First-principles data

rhombohedral UCe3O8 (R-3m, no. 166) was studied in r2SCAN+U, where its permittivity at 633 nm (ε1) equals 6.3 and its permittivity at 633 nm (ε2) equals 0.26.
Within DFT-r2SCAN, tetragonal GaInPd2Sr (P4/nmm, no. 129) is found to have a permittivity at 633 nm (ε1) of -13 and a permittivity at 633 nm (ε2) of 9.7.
orthorhombic GaZrHf2N (Cmcm, no. 63) was studied in DFT-r2SCAN, where its permittivity at 633 nm (ε1) equals 4.3 and its permittivity at 633 nm (ε2) equals 18.
Within r2SCAN+rVV10, monoclinic PtOs2La6Br3 (C2/m, no. 12) is found to have a permittivity at 633 nm (ε1) of 8.1 and a permittivity at 633 nm (ε2) of 9.6.
Within DFT-r2SCAN, tetragonal Be12Nb (I4/mmm, no. 139) is found to have a permittivity at 633 nm (ε1) of -0.22 and a permittivity at 633 nm (ε2) of 20.
Within r2SCAN+rVV10, KTlAgCl4 (Cmcm) is found to have a permittivity at 633 nm (ε1) of 1.4 and a permittivity at 633 nm (ε2) of 1.8.
Ti2RuPt5 (Pbam) was studied in DFT-r2SCAN, where its permittivity at 633 nm (ε1) equals 16 and its permittivity at 633 nm (ε2) equals 39.
Within DFT-r2SCAN, orthorhombic RhZrSc (Cmcm, no. 63) is found to have a permittivity at 633 nm (ε1) of -4.7 and a permittivity at 633 nm (ε2) of 21.
tetragonal Ca8As5Se (I-4, no. 82) was studied in r2SCAN+rVV10, where its permittivity at 633 nm (ε1) equals 7.6 and its permittivity at 633 nm (ε2) equals 0.15.
tetragonal Ga3Au4AgBa2 (P-4m2, no. 115) was studied in DFT-r2SCAN, where its permittivity at 633 nm (ε1) equals -8.7 and its permittivity at 633 nm (ε2) equals 17.
A-site-ordered perovskite Mn4Cu3EuO12 was studied in r2SCAN+U, where its permittivity at 633 nm (ε1) equals 6.6 and its permittivity at 633 nm (ε2) equals 3.9.
tetragonal Cu6ZrSi2 (P4/mmm, no. 123) was studied in DFT-r2SCAN, where its permittivity at 633 nm (ε1) equals -3.4 and its permittivity at 633 nm (ε2) equals 11.
Within DFT-r2SCAN, Y4CuC2S (P-6m2) is found to have a permittivity at 633 nm (ε1) of 13 and a permittivity at 633 nm (ε2) of 13.
monoclinic Zr4SiTe5 (C2/m, no. 12) was studied in r2SCAN+rVV10, where its permittivity at 633 nm (ε1) equals 3.6 and its permittivity at 633 nm (ε2) equals 14.
Within DFT-r2SCAN, monoclinic Au5Mn2 (C2/m, no. 12) is found to have a permittivity at 633 nm (ε1) of -8.4 and a permittivity at 633 nm (ε2) of 24.
Y2Ag (Pnma) was studied in DFT-r2SCAN, where its permittivity at 633 nm (ε1) equals -2.6 and its permittivity at 633 nm (ε2) equals 15.